rutile SnO₂, vanadium incorporated on the tin sublattice, net spin 0 μB at charge +1 and 1 μB at charge 0 by r2SCAN + one-dimensional multiphonon theory with HSE06 coupling (remark: other routes probably dominate; such values missed their lab check badly, and real capture can be far faster) => direct multiphonon capture cross-section at 300 K (hole capture at charge 0) 3.8e-18 cm²
m-HfO₂, pair made of niobium incorporated on the hafnium sublattice and a fluorine interstitial, charge +1, spin 1/2, about C1 symmetry, nucleus: Nb with 7 O at 1.90 to 2.28 Å, part of the defect, 3.88 Å from the atom with the most spin by DD-PBE0 on HSE06 geometries => net spin on the atom (in its Voronoi cell) 0.000 electrons
reaction Rh(EtCp)(cod)* → Rh(cyclo[CH2CH2CHCHCH2CHCHCH])(EtCp)* + H* on Rh(211) precovered with 11.2 H per nm², 1.78 nm² cell, cod: 1,5-cyclooctadiene by RPBE//rev-vdW-DF2 (remark: an adsorbate's ring lies on the surface, and has nearly left its metal; the barrier may be too high, as the path starts above the reactants' lowest state; the reactant is unbound in this method, so this means little) => activation barrier from the adsorbed reactant 1.40 eV
amorphous phase of InGaZnO₄, reaction In-O + H2 → In-H + H-O of one molecule with one In-O bond, at one 2.2 Å bond picked for a low transition state, with the attacked In bonded to 5 O, and the leaving O to 2 Zn and 2 In at angles of 103°, 104° and 105° to the bond by r2SCAN+rVV10 (remark: not checked against measurements; a learned potential made the glass; other bonds change too; the search is unsure in glasses with a metal; includes a lasting rearrangement of the glass) => energy of the molecule beside the bond before it reacts (relative to the free gas and the empty glass) 0.93 eV
amorphous GaZnO_x (Ga/Zn = 2/1), O atom (bonded to 2 Ga and 2 Zn; to 1 Ga and 2 Zn without the defect; 3.67 Å from the defect) at interstitial H (charge -1; as a hydroxyl; nearest metals Ga at 2.3 Å, Zn at 2.4 Å, Ga at 2.5 Å, Ga at 2.5 Å and Zn at 2.7 Å) by LAK on r2SCAN geometries (remark: such values missed their lab check; a learned potential made the glass; metals trap two of the electrons; includes a lasting rearrangement of the glass; the sign means little, as η is near 1) => quadrupole coupling C_Q of ¹⁷O -3.26 MHz
CoSi (space group P2₁3, no. 198), free-standing 3.07 nm thick (100) film, 56 atomic layers, both faces Co/Si-terminated and cut 1.32 Å above the next Co/Si layer, 300 K, current along the more conductive in-plane <100> axis by RPBE on rescaled r2SCAN geometries (remark: not checked against measurements; functionals differ widely on its moments; very sensitive to the Fermi level) => ballistic conductance per width 5.97 G₀/nm, ballistic conductance per cross-sectional area 0.148 ×10¹⁵ S/m², ratio to the bulk's ballistic conductance per area 1.97, ratio to the bulk's conductivity (at the same constant relaxation time) 1.77, share of the ballistic conductance in the majority spin channel 67 %
interstitial O near the interface of amorphous ZrO2 on amorphous Al2O3, 5.5 Å into the amorphous Al2O3 from interface 1, bonded to 2 Al + 1 O at charge 0, bonded to 4 Al at charge -2 by HISS (remark: one site in one model; a metastable level in HSE06; includes a wider rearrangement of the stack; not converged with the cell's size; the same calculation in HSE06 missed its lab check) => transition level above valence band of amorphous ZrO2 (0/-1) 2.41 eV
wurtzite ZnO (space group P63mc), Li on Zn's site next to a vacancy of Zn, charge -1, spin 1, about C1 symmetry, nucleus: Zn with 4 O at 1.90 to 2.02 Å, 3.92 Å from the atom with the most spin by PBEsol on HSE06 geometries (remark: the isotropic part lacks core polarization) => isotropic ⁶⁷Zn hyperfine coupling a -6.80 MHz, axial ⁶⁷Zn hyperfine coupling b (A∥ = a + 2b) -1.08 MHz